Crystal, System, Functional, Remark, Initial-state Ga 1s core-level shift (CLS) from the mean Ga binding energy in the defect-free film [eV], "Initial-state contribution to the Ga 1s binding energy shift, referenced to the same atom with no defect present [eV]"
amorphous InGaZnO4 with a low mass density of 5.53 g cm⁻³, "Ga atom (bonded to 4 O; 2.08 Å from the defect) at an O vacancy (charge +2; the missing O was bonded to 1 In, 2 Ga and 1 Zn; nearest metals Ga at 2.1 Å, Ga at 2.2 Å, In at 2.5 Å, Zn at 2.8 Å and Ga at 3.7 Å)", r2SCAN, "not checked against measurements; a learned potential made the glass; without the cell's charged background, about 0.2 eV higher per unit of positive charge; with the core hole its sign may differ", 0.57, 0.19